Calculated properties

At the PBEsol level, Hf₂NbN₃ (Immm, orthorhombic) shows an electronic density of states near the Fermi level (within about 0.4 eV) of 0.319 states/eV per atom.
According to PBEsol, PtAg₃ (Pm3̄m, cubic) has an electronic density of states near the Fermi level (within about 0.4 eV) of 0.325 states/eV per atom.
According to LDA, the point defect In_Al in Pt₂CuAl (P4/mmm, tetragonal) (1 in 8) has an electronic density of states near the Fermi level (within about 0.4 eV) of 0.212 states/eV per atom.
According to PBEsol, the point defect Zr_Ta in Ta₃Pb (Pm3̄n, cubic) (1 in 24) (remark: doubtful) has an electronic density of states near the Fermi level (within about 0.4 eV) of 0.927 states/eV per atom.
At the PBE level, the neutral point defect V_Ta in ZrTaC₂ (P4/mmm, tetragonal) (32-atom cell) shows an electronic density of states near the Fermi level (within about 0.4 eV) of 0.237 states/eV per atom.
At the rVV10 level, the point defect C_N (site 2 of 7) in Al₄B₄N₇As (Pm, monoclinic) (14.3% C) shows an electronic density of states near the Fermi level (within about 0.4 eV) of 0.032 states/eV per atom.
At the LAK level, ordered Sn₀.₃₇₅Ge₀.₆₂₅ (Pm, monoclinic) shows an electronic density of states near the Fermi level (within about 0.4 eV) of 0.036 states/eV per atom.
At the PBE level, the neutral point defect Hᵢ in TaSi₂ (P3₁12, trigonal) (27-atom cell) shows an electronic density of states near the Fermi level (within about 0.4 eV) of 0.297 states/eV per atom.
According to r2SCAN, TaWS₄ (P6̄m2, hexagonal) has an electronic density of states near the Fermi level (within about 0.4 eV) of 0.333 states/eV per atom.
At the LDA level, the point defect I_Se (site 4 of 4) in Hf₂ZrSe₄Te₂ (P3m1, trigonal) (1 in 16) shows an electronic density of states near the Fermi level (within about 0.4 eV) of 0.297 states/eV per atom.
According to rev-vdW-DF2, VCuO₄ (Imma, orthorhombic) (remark: doubtful: the average over energy may be far from the value at the Fermi level itself, and can even change the other way) has an electronic density of states near the Fermi level (within about 0.4 eV) of 0.297 states/eV per atom.
According to r2SCAN+rVV10, the neutral point defect V_B (next to 3 N) in B₃N₂P (P3m1, trigonal) (24-atom cell) has an electronic density of states near the Fermi level (within about 0.4 eV) of 0.194 states/eV per atom.
At the r2SCAN level, TaNbCo6 (P4/mmm) shows an electronic density of states near the Fermi level (within about 0.4 eV) of 0.830 states/eV per atom.
According to PBEsol, a neutral Ni interstitial in NiMoP2 (P63/mmc) (32-atom cell) has an electronic density of states near the Fermi level (within about 0.4 eV) of 0.336 states/eV per atom.
At the PBEsol level, a neutral Ta vacancy (site 2 of 2) in Ta4NbN5 (P-6m2) (40-atom cell) shows an electronic density of states near the Fermi level (within about 0.4 eV) of 0.213 states/eV per atom.
According to LDA, TiVO₄ (Cmmm, orthorhombic) (under +1% of biaxial strain in the (001) plane ({001} on the underlying tetragonal axes)) has an electronic density of states near the Fermi level (within about 0.4 eV) of 0.435 states/eV per atom, a spin polarization P close to the Fermi level of 85.48 % and a largest on-site spin moment of 1.034 Bohr magnetons.